Calculated properties

r²SCAN predicts that the (021) facet of orthorhombic ZrBi (Cmcm) (outermost layer Bi, subsurface Zr and Zr) has a surface energy of 0.96 J/m².

r²SCAN gives the (001) facet of tetragonal Ir<sub>4</sub>PtAl<sub>5</sub> (P4/mmm) (outermost layer half a layer of Pt, subsurface Al) a surface energy of 1.77 J/m².

r2SCAN+rVV10 gives the (111) facet of spinel CdSc<sub>2</sub>Se<sub>4</sub> (outermost layer half a layer of Sc, subsurface Cd) a surface energy of 0.81 J/m².

r²SCAN predicts that the (110) facet of β-MgPd<sub>3</sub> (outermost layer half a layer of Pd, subsurface MgPd) has a surface energy of 1.57 J/m².

r²SCAN gives the (10-14) surface of SrHf4(AsO4)6 (R-3) (ending in O over Hf2O2) a surface energy of 1.02 J/m².

r²SCAN gives the (102) facet of tetragonal Sr<sub>2</sub>CuInO<sub>3</sub>S (P4/nmm) (outermost layer O, subsurface In, SrO and Cu) a surface energy of 0.73 J/m².

r²SCAN gives the (120) facet of triclinic Cu<sub>5</sub>O<sub>4</sub>(PO<sub>4</sub>)<sub>2</sub> (P-1) (outermost layer half a layer of O, subsurface O, half a layer of O and CuO<sub>2</sub>P) a surface energy of 0.65 J/m².

r²SCAN gives the (01-12) surface of MnCo2Al4 (R-3m) (ending in half a plane of Mn over Al) a surface energy of 2.03 J/m².

r²SCAN gives the (011) facet of orthorhombic Ta<sub>3</sub>Mo<sub>5</sub> (Immm) (outermost layer half a layer of Ta, subsurface Mo, Mo, Ta, Mo and Ta) a surface energy of 3.29 J/m².

r²SCAN predicts that the (100) facet of tetragonal U<sub>2</sub>Co<sub>2</sub>In (P4/mbm) (outermost layer U, subsurface Co) has a surface energy of 1.52 J/m².

r2SCAN+rVV10 predicts that the (01-12) facet of rhombohedral Sn<sub>3</sub>Te<sub>4</sub> (R-3m) (outermost layer half a layer of Te, subsurface Sn, half a layer of Te and Sn) has a surface energy of 0.46 J/m².

r2SCAN+U+rVV10 gives the (011) facet of triclinic CoC<sub>8</sub>O<sub>4</sub>F<sub>4</sub>·4H<sub>2</sub>O (P-1) (outermost layer F, subsurface H) a surface energy of 0.25 J/m².

r2SCAN+U gives the (023) facet of pseudobrookite-type FeTi<sub>2</sub>O<sub>5</sub> (outermost layer O, subsurface O, O and O) a surface energy of 0.83 J/m².

r²SCAN predicts that the (001) facet of monoclinic Ni<sub>5</sub>Pt<sub>2</sub> (C2/m) (outermost layer half a layer of Ni, subsurface Pt) has a surface energy of 2.28 J/m².

r2SCAN+U gives the (10-14) facet of rhombohedral MnSnF<sub>6</sub> (R-3) (outermost layer F, subsurface F) a surface energy of 0.69 J/m².

r²SCAN gives the (110) facet of cubic Cu<sub>2</sub>O (Pn-3m) (outermost layer half a layer of Cu, subsurface CuO) a surface energy of 0.99 J/m².

r²SCAN predicts that the (001) facet of monoclinic CaLa<sub>2</sub>PtO<sub>6</sub> (P2<sub>1</sub>/c) (outermost layer half a layer of La, subsurface O) has a surface energy of 1.78 J/m².

r2SCAN+rVV10 gives the (110) surface of Ag3NbSe2S2 (Cmm2) (ending in half a plane of Ag over Se) a surface energy of 0.43 J/m².

r²SCAN gives the (011) facet of orthorhombic La<sub>5</sub>V<sub>3</sub>O<sub>7</sub>Se<sub>6</sub> (Pmmn) (outermost layer OSe, subsurface La) a surface energy of 0.71 J/m².

r²SCAN predicts that the (210) facet of orthorhombic AuSn (Pnma) (outermost layer AuSn, subsurface AuSn) has a surface energy of 0.44 J/m².

r²SCAN predicts that the (110) surface of FeIr4 (I4/m) (ending in half a plane of Fe over Ir) has a surface energy of 3.00 J/m².

r2SCAN+U gives the (010) facet of monoclinic Sc<sub>2</sub>V<sub>4</sub>O<sub>9</sub> (P2/c) (outermost layer 3 O, subsurface 4 O) a surface energy of 1.54 J/m².

r²SCAN predicts that the (001) facet of tetragonal YbGa<sub>2</sub>Al<sub>2</sub> (I4/mmm) (outermost layer half a layer of Al, subsurface Ga) has a surface energy of 1.33 J/m².

r2SCAN+rVV10 gives the (100) surface of C5H9ErN2O8 (C2221) (ending in half a plane of H6C4 over 2 H) a surface energy of 0.33 J/m².